Computed values

* PtGe<sub>2</sub>S in P2<sub>1</sub>/c, no. 14: r2SCAN ΔH<sub>f</sub> -0.35 eV/atom
* CuMg<sub>2</sub>Se<sub>6</sub> in Pbca, no. 61: r²SCAN+rVV10 ΔH<sub>f</sub> -0.69 eV/atom
* Nb<sub>2</sub>O<sub>3</sub>F<sub>3</sub> in R-3m, no. 166: r²SCAN+rVV10 ΔH<sub>f</sub> -3.15 eV/atom
* CsFeAlH<sub>6</sub> in P-3m1, no. 164: r²SCAN+rVV10 ΔH<sub>f</sub> -0.20 eV/atom
* SrTcO3 in Pnma: r2SCAN ΔH<sub>f</sub> -2.43 eV/atom
* BiF$_{6}$NaRb$_{2}$ in C2/m: r2SCAN ΔH<sub>f</sub> -2.84 eV/atom
* La<sub>2</sub>Pd<sub>11</sub>Ga<sub>3</sub>Th<sub>4</sub>O<sub>10</sub> in Cmcm, no. 63: r2SCAN ΔH<sub>f</sub> -2.31 eV/atom
* Mg3Ta3Nb3O11 in P3m1: r2SCAN ΔH<sub>f</sub> -2.69 eV/atom
* AuSi2 in Pbca: rev-vdW-DF2 ΔH<sub>f</sub> 0.09 eV/atom
* Ag5Zn3Al3 in R3m: r2SCAN ΔH<sub>f</sub> -0.03 eV/atom
* LiAl<sub>2</sub>PN<sub>4</sub> in Pmn2<sub>1</sub>, no. 31: HSE06 ΔH<sub>f</sub> -1.22 eV/atom
* Bi<sub>2</sub>InO<sub>6</sub> in P4<sub>2</sub>/mnm, no. 136: r2SCAN ΔH<sub>f</sub> -1.21 eV/atom
* MnTi<sub>2</sub>O<sub>5</sub> in C2/c, no. 15: r2SCAN ΔH<sub>f</sub> -3.00 eV/atom
* ordered GaSb<sub>0.75</sub>As<sub>0.25</sub> in P-43m, no. 215: r²SCAN+rVV10 ΔH<sub>f</sub> -0.24 eV/atom
* SrLu<sub>2</sub>NiO<sub>5</sub> in Pnma, no. 62: r2SCAN ΔH<sub>f</sub> -3.05 eV/atom
* PbFe<sub>2</sub>O<sub>4</sub> in P2<sub>1</sub>, no. 4: r²SCAN+U ΔH<sub>f</sub> -1.54 eV/atom
* AgCu<sub>2</sub>PSe<sub>4</sub> in I-4, no. 82: r2SCAN ΔH<sub>f</sub> -0.16 eV/atom
* LaSbSiO6 in P312: HSE06 ΔH<sub>f</sub> -2.56 eV/atom
* Pr<sub>3</sub>Os in Pnma, no. 62: r2SCAN ΔH<sub>f</sub> -0.08 eV/atom
* SiS<sub>2</sub> (silicon disulfide) in Pmc2<sub>1</sub>, no. 26: r²SCAN+rVV10 ΔH<sub>f</sub> -0.70 eV/atom; vs lab value: SiS2 (Ibam): formation enthalpy = -250.6 kJ/mol (298 K)
* ScAg4 in I4/m: r2SCAN ΔH<sub>f</sub> -0.19 eV/atom
* K<sub>2</sub>Au in Fm-3m, no. 225: r2SCAN ΔH<sub>f</sub> -0.20 eV/atom
* Ge2Si in P43212: HSEsol ΔH<sub>f</sub> 0.16 eV/atom
* YPdGa2 in Cmcm: r2SCAN ΔH<sub>f</sub> -0.86 eV/atom